| Formula | Case | Theory | Remark | Result |
|---|---|---|---|---|
| Si(100)-(2×1), with one OH and one H on each dimer, and every OH on the same side of the row | etch step (*Si)2(*SiH)Si(OH) + HBr(g) → (*Si)2SiBr(OH) + *SiH2 (HBr breaking the Si-Si dimer bond), 1.18 nm² cell | transition-state theory on ωB97M-V//r2SCAN+rVV10 | r2SCAN+rVV10 missed its lab check on barriers | log10 of the gas-surface reaction rate per open site in s⁻¹ at 1 Torr and 25 °C, gas phase as the initial state -10.6; log10 of the gas-surface reaction rate per open site in s⁻¹ at 1 Torr and 250 °C, gas phase as the initial state -5.0; log10 of the gas-surface reaction rate per open site in s⁻¹ at 1 Torr and 600 °C, gas phase as the initial state -1.8; log10 k_ads→TS (s⁻¹) at 25 °C, adsorbed state as reactant -6.2; log10 k_ads→TS (s⁻¹) at 250 °C, adsorbed state as reactant 2.1; log10 k_ads→TS (s⁻¹) at 600 °C, adsorbed state as reactant 6.5 |
| clean Si(001)-(2×1) with one subsurface P atom just below the reaction site | reaction GeH4(g) → GeH3* + H* (dissociative adsorption) at the two atoms of one dimer (bare Si and bare Si), in-plane supercell area 2.36 nm² | transition-state theory on HSE06-D3(BJ)//r2SCAN+rVV10 | r2SCAN+rVV10 missed its lab check on barriers; its electronic state is in doubt | common logarithm of the barrier-crossing frequency per free site, in s⁻¹, from the gas at 1 Torr and 400 °C 4.1; common logarithm of the barrier-crossing frequency per free site, in s⁻¹, from the gas at 1 Torr and 600 °C 3.9; common logarithm of the barrier-crossing frequency per free site, in s⁻¹, from the gas at 1 Torr and 800 °C 3.7; common logarithm of the barrier-crossing frequency per free site, in s⁻¹, from the gas at 1 Torr and 1000 °C 3.7; log10 k_ads→TS (k in s⁻¹) at 400 °C 10.1; log10 k_ads→TS (k in s⁻¹) at 600 °C 10.6 |